| formula | symmetry | theory | remark | result |
|---|---|---|---|---|
| the gas-phase silylation TiI4 + Si2H6 → Ti(SiH3)I3 + SiH3I | - | transition-state theory with Eckart tunneling on ωB97M-V//ωB97X-D3(BJ) | not checked against measurements | log₁₀ reaction probability per collision (100 °C, high-pressure limit) -26.5; log₁₀ reaction probability per collision (200 °C, high-pressure limit) -22.0; log₁₀ reaction probability per collision (300 °C, high-pressure limit) -19.0; log₁₀ reaction probability per collision (400 °C, high-pressure limit) -16.8 |
| OSiO_ads on rhodium (111) | - | rev-vdW-DF2 | - | Bader net charge Q_ads -0.27 e; adsorption-induced work function shift Δφ for a surface area of 1.01 nm² per adsorbate 0.37 eV; upper end of the adsorbate's harmonic vibrational spectrum 968 cm-1 |
| gas-phase reaction TeMe2 + NH3 → TeMe(NH2) + CH4 | - | transition-state theory on ωB97M-V//PBE0-D3(BJ) | not checked against measurements; the barrier from the reactants' complex may be much higher | log10 of the pseudo-first-order rate coefficient (s⁻¹) at 200 °C under 100 Pa of the co-reactant -28.6; log10 of the pseudo-first-order rate coefficient (s⁻¹) at 300 °C under 100 Pa of the co-reactant -23.1; log10 of the pseudo-first-order rate coefficient (s⁻¹) at 400 °C under 100 Pa of the co-reactant -19.2 |
| IrAl | Pm-3m | r2SCAN | not checked against measurements | bulk Sharvin conductance per unit area in the [110] direction at room temperature 0.306 ×10¹⁵ S/m² |